Calculated properties

Zr3Mn3Ir3Si2Ge (Imm2) | hybrid DFT (HSE06) | E_f -0.36 eV atom⁻¹
Al6N5As (R3), substitutional Si impurity at the As site (Si_{As}), 1 out of 4 | r2SCAN+D3(BJ) | total spin magnetic moment of the cell 1 μ_B | maximum local spin moment 0.237 μ_B
NbPd2Al3 (P4/mmm) | PET-OMat-S (machine-learned potential) | E_f -0.68 eV atom⁻¹
Fe3Co4NiB4 (Cmm2) | DFT (PBEsol) | average DOS within approximately ±0.4 eV of the Fermi level 0.893 states/eV per atom | spin polarization ratio near the Fermi energy -34.20 % | maximum local spin moment 1.861 μ_B
Ba3ZrTi2O9 (Amm2), neutral Zr self-interstitial (Zr_{i}), 30 atoms per supercell, pure elements as reference | DFT (r2SCAN) | E_f 6.41 eV
BaCuS2 (P4/mmm) | DFT (PBEsol) | mean atomic volume 23.2 Å³ per atom
ScNiC2 (P4/nmm), (100)-oriented surface, 6.7 Å slab | DFT (r2SCAN) | average DOS within approximately ±0.2 eV of the Fermi level 0.466 states/eV per atom
bridgmanite (magnesium metasilicate) (Pnma), substitutional Ge impurity at the Mg site (Ge_{Mg}), 1 out of 8 | hybrid DFT (HSE06) | computed largest gap near EF 5.201 eV | computed energy of the lowest unoccupied state relative to the highest occupied state 5.201 eV; vs observed: undoped MgSiO3 (enstatite, Pbca): band gap 8.8 eV (300 K, normal-incidence specular reflectance)
LaZnSi (P63/mmc), Ge substituting for Si, 1 in 12 | vdW-DF3-opt2 | average DOS within approximately ±0.4 eV of the Fermi level 0.614 states/eV per atom
Sc2IrCo (Fm-3m), (110) surface, 8.9 Å film | DFT (r2SCAN) | mean NN distance 2.697 Å | film thickness measured between the outermost atomic centers 6.830 Å | shortest interatomic distance 2.642 Å
Ti2PdS6 (P-1), sheet, thickness 1 layer | HSE06+D3 | cleavage energy 0.30 J m⁻²
ScPt2Sn (P63/mmc), substitutional Ga impurity at the Sn site (Ga_{Sn}), 1 out of 8 | DFT (PBEsol) | average DOS within approximately ±0.4 eV of the Fermi level 0.448 states/eV per atom
Ir4Ag2Rh (Cmcm) | r2SCAN+SOC | computed E_gap 0.00 eV
BaSrCa2Cu (P2/m), substitutional K impurity at the Ba site (K_{Ba}), 1 out of 6 | DFT (PBEsol) | a 5.800 Å | b-axis length 5.787 Å | c-axis lattice parameter 5.975 Å | ⟨dNN⟩ (dopant site, 12-fold coordination) 4.146 Å | ΔV/V (per-atom volumes) 0.174 %
Li2CaAg2As2 (R-3m), (10-11)-oriented surface, 7.5 Å slab | HISS | VBM depth below vacuum 3.80 eV
BaFeRhAs2 (I-4m2), (100) surface, 6.0 Å film | DFT (r2SCAN) | surface formation energy 0.85 J m⁻²
NbMoSe4, neutral Mo vacancy defect (Vac_{Mo}) in a sheet, 36 atoms per supercell, pure elements as reference | hybrid DFT (HSE06) (remark: doubtful: it includes the strain energy of another functional's geometry) | E_f 4.89 eV
AlB2-type TiB2 (P6/mmm), Pb substituting for Ti, 1 in 8 | r2SCAN+SOC | average DOS within approximately ±0.4 eV of the Fermi level 0.215 states/eV per atom
Mo2AsP (Pmc21) | MACE-MPA-0 (machine-learned potential) | mean atomic volume 15.3 Å³ per atom
MgCd3S3Te (Cm), neutral Cd vacancy (site 5 of 6), 32-atom cell, from the pure elements | r2SCAN+D4 | E_f 3.72 eV
AlB2-type TaB2 (P6/mmm) | HISS | average DOS within approximately ±0.4 eV of the Fermi level 0.281 states/eV per atom
ZrPtIn (F-43m), (110)-oriented surface, 6.7 Å slab | DFT (r2SCAN) | surface formation energy 1.57 J m⁻²
In2Ga2ZnCuO8 (Pm) | hybrid DFT (HSE06) | magnetic moment 0.07 Bohr magnetons per atom
MgLaNO (Pmc21), Au substituting for Mg, 1 in 8 | LDA (VWN) (remark: doubtful) | total spin magnetic moment of the cell 0.000 μ_B | maximum local spin moment 0.000 μ_B